Computed values

NiAl2S4 (space group P-3m1, No. 164) was studied in r2SCAN+rVV10, where its largest site-resolved magnetic moment equals 1.43 μB, its magnetisation μ_0M equals 0.00 T and its FM stabilisation energy against the most favourable competing order equals -3 meV per magnetic atom. ordered LaSe1.75S0.25 (space group P1, No. 1) was studied in G0W0 with spin-orbit coupling, where its calculated E_g equals 0.75 eV. The (102) surface of ScSnO (space group P4/nmm) was studied in r²SCAN, where its r2SCAN E_ads(NH3, molecular) equals -1.26 eV. The (001) surface of K2MnO4 (space group Pnma) was studied in r²SCAN, where its γ_surf equals 0.27 J/m^2.